DFT results

DFT-PBE gives CdSc2Se4 (P-42m) a mass density of 4.025 g cm⁻³, a mean distance to the closest neighbouring atom of 2.603 Å, a lattice parameter a of 5.971 Å, a c-axis length of 5.996 Å and a mean bond length at the Sc site for 4-fold coordination of 2.589 Å. DFT-PBEsol predicts that Ta$_{2}$TiVSe$_{8}$ (C2/m) has a mass density of 7.346 g cm⁻³, a mean distance to the closest neighbouring atom of 2.506 Å, a lattice parameter a of 11.25 Å, a lattice parameter b of 6.862 Å, a c-axis length of 6.398 Å and an angle between the a and c axes of the conventional cell of 90.68 degrees. DFT-r2SCAN gives Ta$_{3}$AlCN$_{3}$ (Pmm2) a mass density of 12.52 g cm⁻³, a mean distance to the closest neighbouring atom of 2.117 Å, a lattice parameter a of 3.035 Å, a lattice parameter b of 4.348 Å, a c-axis length of 6.271 Å and a mean bond length at the Ta site for 6-fold coordination of 2.212 Å. DFT-PBEsol predicts that Ti$_{3}$SnO$_{8}$ (P3m1) has a mass density of 2.130 g cm⁻³, a mean distance to the closest neighbouring atom of 1.808 Å, a lattice parameter a of 5.992 Å, a c-axis length of 9.785 Å, a mean bond length at the Ti site for 4-fold coordination of 1.806 Å and a mean bond length at the Sn site for 4-fold coordination of 1.923 Å.